[r2SCAN+rVV10] α-cristobalite SiO2(101) with 4.9 single silanols per nm², reaction O-AsCl2* + H2O → O-AsCl(OH)* + HCl (co-reactant's ligand exchange; following O-H* + AsCl3 → O-AsCl2* + HCl; the grafted As is bonded to one O of the surface), 1.63 nm² cell (remark: this method missed its lab check on barriers; a higher saddle may lie on the way): activation barrier (from the adsorbed state) = 0.95 eV, transition-state energy (relative to the separated reactants) = 0.16 eV, reverse barrier (from the adsorbed products) = 0.27 eV, overall barrier (largest rise from any state to a later one, desorption included) = 1.06 eV
[r2SCAN on HSE06 geometries] rutile SnO2 in P42/mnm, N on O's site next to Sb on Sn's site, charge +1, spin 1/2, about Cs symmetry, nucleus: N with 1 Sb at 2.07 Å and 2 Sn at 2.14 Å, part of the defect and with the most spin: quadrupole coupling eQVzz/h of ¹⁴N = 3.86 MHz, net spin on the atom (in its Voronoi cell) = 0.910 electrons
[HISS] corundum (Al2O3), v_O-C_Al complex, net spin 1 μB at charge -2 and 0 μB at charge -3, in a metastable form at charge -2 (remark: it has rearranged away from the named sites; the same atoms are lower as another defect; one charge is never the lowest (negative U); a lower electronic state was found; such values missed their lab check): vertical emission energy if radiative (electron capture at charge -2) = 0.88 eV, vertical photoionization energy (hole release from charge -2) = 8.56 eV
[HSE] interstitial O near the a-Al2O3/a-InGa3Zn2O8 interface, 5.8 Å into the amorphous InGa3Zn2O8 from interface 1, bonded to 1 O at charge +2, bonded to 1 Ga + 2 In + 1 Zn at charge -2 (remark: one site in one model; a metastable level; the defect moves or rebonds away from this site; its depth differs with its charge; this method missed its lab check): vertical level above valence band of amorphous InGa3Zn2O8 (charge -1 to -2) = 2.39 eV, relaxation energy after the vertical transition (charge -1 to -2) = 1.36 eV, mass-weighted displacement ΔQ between the charge states (-1/-2) = 4.5 amu^½ Å
[r2SCAN+rVV10] polar orthorhombic (Pca21) ZrO2 with Zn on 6.25% of the cation sites and W on 6.25% of the cation sites, stress-free, one quasi-random Zr28Zn2W2O64 cell: effective coordination number of O = 3.3, mean bond length of O = 2.119 Å
[LAK on r2SCAN geometries] amorphous In-Ga oxide (In:Ga = 1:2), O atom (bonded to 3 In and 1 Ga at 1.84 to 2.53 Å), defect-free, quenched sample 4 (remark: such values missed their lab check; a learned potential made the glass): quadrupole coupling C_Q of ¹⁷O = -1.44 MHz
[r²SCAN] ZrC in No. 225, vacancy-mediated germanium diffusion, on Zr's site, paired with a vacancy of Zr: Bader charge of Ge (in the lowest state) = 0.66 e, magnetic moment of Ge (in the lowest state) = 0 μB, relaxation volume (in the lowest state) = -4.3 Å³, shortest Ge-C distance (in the lowest state) = 2.12 Å
[LDA on r2SCAN+rVV10 geometries] vacancy of O at the head-to-tail 90° domain wall on (011) in polar orthorhombic (Pca21) Hf0.5Zr0.5O2, a twin that exchanges b and c, by the operation (a,c,b), cations ordered in planes that alternate along a, charge 0, defect at (0.25, 0.75, 0.75) of the non-polar parent's cell, 3-fold O site, one defect per 75 Å² of wall, wall moving with oxygen staying in its cation tetrahedron (remark: not checked against measurements; the wall slides freely from some places): highest overall climb for the wall to pass the defect (easier direction) = 0.345 eV, highest overall climb for the wall to pass the defect (harder direction) = 0.347 eV
[r2SCAN with HSE06 band edges] ordered Ga0.875Al0.125As in No. 216, point defect Pb_Al, an ordered alloy (remark: this method missed its lab check on levels): zero phonon line (hole capture at charge 0) = 1.32 eV, relaxation energy (hole capture at charge 0) = 0.14 eV, mean phonon energy (hole capture at charge 0) = 24 meV, lower bound on the Huang Rhys factor (hole capture at charge 0) = 5.8, classical barrier to nonradiative capture (hole capture at charge 0) = 2.43 eV, emission width at 300 K (hole capture at charge 0) = 0.21 eV
[r2SCAN+rVV10 on r2SCAN geometries] one Ni interstitial in phosphorus-doped silica glass with one P per eight Si, charge +1, Fermi level at mid-gap, mean over cells' lowest sites (remark: not checked against measurements; the glass is a bond-switching model): solution energy (against bulk Ni) = 1.89 eV, solution energy (against a free Ni atom) = -2.96 eV
[r2SCAN on HSE06 geometries] ordered Hf0.5Zr0.5O2 in No. 7, v_O-La_Hf complex, polar orthorhombic phase, Hf and Zr in alternate (001) planes, charge 0, spin 1/2, on the O site with 2 Hf and 1 Zr at a mean 2.11 Å, about C1 symmetry, nucleus: O with 2 Hf at 2.12 to 2.24 Å and 2 Zr at 2.15 to 2.20 Å, 2.2 Å from the atom with the most spin: quadrupole coupling eQVzz/h of ¹⁷O = -1.26 MHz, net spin on the atom (in its Voronoi cell) = 0.011 electrons
[HSE06 on r2SCAN geometries] am-Ga2O3, O atom (bonded to 3 Ga; 2.55 Å from the defect) at an O vacancy holding one H (charge -1; as H on metal; the missing O was bonded to 3 Ga; nearest metals Ga at 2.0 Å, Ga at 2.0 Å, Ga at 2.6 Å, Ga at 2.7 Å and Ga at 3.0 Å) (remark: such values missed their lab check; a learned potential made the glass; metals trap two of the electrons): quadrupole coupling C_Q of ¹⁷O = 3.90 MHz
[DD-PBE0 on HSE06 geometries] 3C-SiC in No. 216, v_C-Al_Si complex, 3C polytype, charge 0, spin 1/2, about Cs symmetry, nucleus: Al with 3 C at 1.96 to 1.97 Å, part of the defect, 3.1 Å from the atom with the most spin: quadrupole coupling eQVzz/h of ²⁷Al = 22.4 MHz, net spin on the atom (in its Voronoi cell) = 0.026 electrons
[r²SCAN] amorphous In-Ga-Zn-O (In:Ga:Zn = 2:3:1), O atom (bonded to 1 In and 2 Zn; 3.14 Å from the defect) at an O vacancy (charge +2; the missing O was bonded to 2 In and 1 Ga; nearest metals In at 2.1 Å, In at 2.4 Å, Ga at 2.8 Å, Ga at 3.1 Å and Zn at 3.3 Å) (remark: such values missed their lab check; a learned potential made the glass; includes a lasting rearrangement of the glass; the sign means little, as η is near 1): quadrupole coupling C_Q of ¹⁷O = -5.22 MHz, field-gradient asymmetry η = 0.91
[rev-vdW-DF2] CH2CH surface species on a Ni2Al3(10-11) slab with aluminum termination: shortest bond from adsorbate C to surface Al = 1.99 Å, longest C-H bond length within the adsorbate = 1.13 Å, C-C bond length within the adsorbate = 1.52 Å
[DD-r2SCAN] rutile (TiO2), point defect Ru_Ti, net spin 1 μB at charge +3 and 2 μB at charge +2 (remark: depends on the cell's size; the host itself traps this carrier about as well): transition level above valence band (+3/+2) = 0.42 eV, transition level below conduction band (+3/+2) = 3.05 eV
[r2SCAN+rVV10] an α-In2Se3-type monolayer of AlGaSe3 (Se-Al-Se-Ga-Se from the bottom), the polar form is the one with its fourfold metal below, in a form that is polar, but stacked as AbBaC, on its own relaxed lattice (remark: not checked against measurements): energy relative to the polar form = -5.15 meV per 5-atom cell
[r2SCAN-D4/SMD//B3LYP-D4] oxidation of the Ge-Ge bond in the GeH(OH)2-GeH3 cluster (a model for germanium) by H2O2 in the presence of F⁻ in aqueous medium, 3 further explicit waters, etchant at 1 mol/L, its parts already together, multistep oxidation (remark: this method missed its lab check; the change with temperature is unreliable; ωB97M-V's barriers for Ge and SiGe are far above those from measured etch rates): log10 of the Eyring rate per bond in s⁻¹ (80 °C, 1 mol/L of preassociated etchant) = 0.2
[r²SCAN] amorphous ternary oxide containing indium and gallium in a mole ratio of 1 to 5, Ga atom (with a share of the trapped electrons; neighbours O at 1.88, 1.91 and 1.93 Å; nearest metal In at 2.63 Å; 2.63 Å from the defect) at interstitial H (charge -1; as a hydroxyl; nearest metals Ga at 2.5 Å, Ga at 2.5 Å, Ga at 2.6 Å, Ga at 2.6 Å and Ga at 2.9 Å) (remark: not checked against measurements; a learned potential made the glass; metals trap two of the electrons, and in HSE06 such forms are almost never as stable as charge +1; includes a lasting rearrangement of the glass; without the cell's charged background, about 0.2 eV higher per unit of positive charge; with the core hole its sign may differ): initial-state Ga 1s binding-energy shift (relative to its element's mean in the defect-free film) = 0.08 eV, initial-state Ga 1s binding-energy shift (relative to the same atom without the defect) = -0.01 eV
[r2SCAN+rVV10] hydroxylated bixbyite Y2O3(111), with 3.1 bridging OH per nm², etch step *Y + *OH + HF(g) + HF(g) → *Y-F + HF(g) + H2O(g) (HF turning OH into H2O, with a second HF as the proton's relay), 1.94 nm² cell: length of the new Y-F bond in the product = 2.35 Å
[DD-r2SCAN] monoclinic HfO2, Al_Hf-Al_Hf complex, net spin 1 μB at charge -1 and 0 μB at charge -2, in a metastable form at charge -1 (remark: one charge is never the lowest (negative U); such values missed their lab check): effective phonon energy (charge -1, along the -1/-2 configuration coordinate) = 31 meV, relaxation energy (charge -2, from the geometry of charge -1) = 1.51 eV, Huang Rhys factor (charge -2, from the geometry of charge -1) = 38, effective phonon energy (charge -2, along the -1/-2 configuration coordinate) = 35 meV, emission width at 0 K (electron capture at charge -1) = 0.63 eV
[r2SCAN+rVV10] one vanadium atom on free-standing monolayer 1H-WS2 with a vacancy of one tungsten and three of its sulfur neighbours (cut from the upper face), where it lands from above, in a periodic sheet of 77 atoms: highest filled level relative to the vacuum (on the atom's side) = -5.82 eV, lowest empty level relative to the vacuum (on the atom's side) = -5.53 eV
[HSE06 ΔSCF on r2SCAN+rVV10 geometries] bare MgO(100), surface O atom (bonded to 5 Mg, and to Al of the adsorbate; 0.3 Å above the adsorbate-free surface's top heavy atom) beside intact adsorbed AlEt3, coverage 0.71 per nm² (remark: its lab check passed, but had no case like this): core-level O 1s binding energy (from the vacuum level of the adsorbate-free surface, calibrated to one measured line) = 534.54 eV, core-level O 1s binding-energy shift (relative to the substrate's own line) = 0.84 eV
[ωB97M-V/SMD//B3LYP-D4] first transition state in the aqueous oxidation of the Ge-Ge bond of GeH(OH)2-GeH3 (a cluster model of germanium) by H2O2 with F⁻, 3 further explicit waters, etchant at 1 mol/L, its parts already together, multistep oxidation; at this point: Ge-O forms and 2 H transfers: Ge-Ge Wiberg bond order (bond to the leaving group) = 0.93, intrinsic atomic orbital charge on the central Ge = 1.02 e, intrinsic atomic orbital charge on the leaving Ge = 0.25 e, Ge-O Wiberg bond order (forming bond) = 0.33
[rev-vdW-DF2 on r2SCAN+rVV10 geometries] Zr2Al2O7 in non-crystalline form, reaction Zr-O + H2 → Zr-H + H-O of one molecule with one Zr-O bond, at one 2.23 Å bond picked for a low transition state, with the attacked Zr bonded to 7 O, and the leaving O to 3 Zr at angles of 87° and 146° to the bond (remark: the same calculation in r2SCAN+rVV10 missed its lab check on reaction energies; a learned potential made the glass; other bonds change too; the search is unsure in glasses with a metal): reaction energy (from the free gas and the empty glass, negative if favourable) = 0.67 eV
[GGA-PBEsol] Rh in No. 225, Cu impurity on the (111) surface, unreconstructed, with the B step (close-packed, with a triangular microfacet), on the vicinal (332) surface with terraces 12.3 Å wide, one Cu per 8.0 Å of step, with Cu as an adatom on the terrace, in an fcc hollow: height above the unrelaxed terrace = 1.84 Å, shortest Cu-Rh distance = 2.46 Å
[GGA-PBEsol] (Zn, Hf) co-doped layered hexagonal GaN with 8.33% Zn and 8.33% Hf on the cation sites, layers held flat, clamped to the wurtzite phase's (0001) plane at -2% biaxial strain, one quasi-random Ga40Zn4Hf4N48 cell (remark: not checked against measurements): energy relative to the wurtzite film = 528.9 meV per formula unit
[DD-PBE0 on HSE06 geometries] monoclinic ZrO2 in No. 14, Ge_Zr-Ga_Zr complex, charge 0, spin 1/2, about C1 symmetry, nucleus: Zr with 7 O at 2.02 to 2.37 Å, 2.37 Å from the atom with the most spin (remark: a lower, rearranged state exists): net spin on the atom (in its Voronoi cell) = 0.002 electrons
[HISS] an As dangling bond (backed by one As, one Ga and one In) with Se in place of the As near the interface of Al2O3 on As-terminated In0.5Ga0.5As(001), 1.3 Å into the In0.5Ga0.5As from interface 2, the lower As-terminated (001) face of In0.5Ga0.5As against Al2O3 (remark: one site in one model; shallow levels aren't counted): stable charge across the gap of In0.5Ga0.5As = 0.00 e
[HSE] an O vacancy near the interface of amorphous La2O3 on amorphous HfO2, 4.9 Å into the amorphous La2O3 from interface 1, at a site bonded to 4 La (remark: one site in one model): net spin moment (charge state +1) = 1 μB, shortest distance across the vacancy, La-La (charge state +1) = 3.73 Å, largest Hirshfeld spin of one atom, on La (charge state +1) = 0.25 μB
[optB88-vdW on rev-vdW-DF2 geometries] bare Ag(111), ordered monolayer of the sulfonic acid C8H18O3S (R-SO3H → RSO3* + ½ H2, R = octyl), 4.63 molecules per nm², 1 per cell (remark: not checked against measurements): reaction energy per molecule (from the uncoated surface and the gas, negative if favourable) = -1.83 eV
[HSE06 on r2SCAN geometries] amorphous ternary oxide containing indium and zinc in a mole ratio of 1 to 1, O atom (bonded to 4 In; 2.61 Å from the defect) at interstitial H (charge +1; as a hydroxyl; nearest metals Zn at 2.5 Å, Zn at 2.6 Å, Zn at 2.6 Å, In at 2.6 Å and In at 2.8 Å) (remark: such values missed their lab check; a learned potential made the glass): quadrupole coupling C_Q of ¹⁷O = 2.60 MHz